Computed values

With binary-encounter-Bethe (BEB) theory on Hartree-Fock orbitals with an ωB97M-V threshold, we obtain for gaseous F2 (name: fluorine) (remark: not checked against measurements) an electron-impact total ionization cross section (TICS) at 20 eV of 0.186 Å², an electron-impact total ionization cross section (TICS) at 30 eV of 0.839 Å², an electron-impact total ionization cross section (TICS) at 50 eV of 1.70 Å², an electron-impact total ionization cross section (TICS) at 70 eV of 2.12 Å², an electron-impact total ionization cross section (TICS) at 100 eV of 2.37 Å² and an electron-impact total ionization cross section (TICS) at 200 eV of 2.29 Å².

With DFT (r2SCAN), we obtain for Sn on Si's site next to interstitial F in alpha-quartz SiO2 (P3221) (charge -1, atom: O with 1 Si at 1.59 Å and 1 Sn at 1.96 Å, 2.0 Å from the defect) a net Bader charge on O in the ground state of -1.45 e and an O Bader charge variation ΔQ with respect to the perfect lattice of 0.17 e.

Calculations on a Ga atom (bonded to 5 O at 1.87 to 2.13 Å) (the higher in coupling of 2 such) in a-InGaZnO4 (cooling rate 3 K/ps) (defect-free, quenched sample 3) with r2SCAN with semicore states (remark: such values missed their lab check; a learned potential made the glass) yield a ⁷¹Ga quadrupole coupling C_Q (eQV_zz/h) of -16.0 MHz.

With rev-vdW-DF2, we obtain for Ta(N(CH3)2)3(NH3) adsorbed on N-terminated ε-TaN(10-11) (remark: this method missed its lab check) a formation energy relative to Ta(s), CH4(g), NH3(g) and H2(g) of 1.02 eV.